1. InGaZnO4:Mg (R3m, 11.1% substitution on the Zn site, [Mg] = 1.4×10²¹ cm⁻³), crystal with separate Ga and Zn layers, neutral dopants in a periodic supercell, undoped r2SCAN lattice parameters, without SOC: HSE06 on r²SCAN geometries (remark: not checked against measurements) dopant scattering potential for electrons (rms matrix element times cell volume, between states 0.73 Å⁻¹ apart and 1.51 eV from the band edge) 14 eV Å³
2. heavily Sb-doped ZnO (P6₃mc) at a doping level of 5.9×10²⁰ cm⁻³ (1.39% of Zn replaced), periodic impurity array (q = 0), undoped r2SCAN latt. params., site sym. 3m, w/o SOC: TASK on r²SCAN geometries (remark: not checked against measurements; another form is close in energy, and other methods may prefer it) dopant scattering potential for electrons (rms matrix element times cell volume, between states 0.40 Å⁻¹ apart and 0.54 eV from the band edge) 180 eV Å³
3. F-substituted SnO2 (P42/mnm, 1.56% of the O sublattice, dopant concentration 8.6×10²⁰ cm⁻³), non-SOC calculation, ordered array of neutral impurities, host at its undoped r2SCAN lattice constants: TASK on r²SCAN geometries (remark: not checked against measurements) dopant scattering potential for electrons (rms matrix element times cell volume, between states 0.66 Å⁻¹ apart and 1.28 eV from the band edge) 55 eV Å³
4. GaN (P63mc) with Ge on 6.25% of the Ga sites (2.7×10²¹ cm⁻³), periodic array of neutral dopants, at the undoped r2SCAN lattice, no spin-orbit coupling: DFT (r2SCAN) (remark: not checked against measurements) dopant scattering potential for electrons (rms matrix element times cell volume, between states 0.61 Å⁻¹ apart and 1.21 eV from the band edge) 80 eV Å³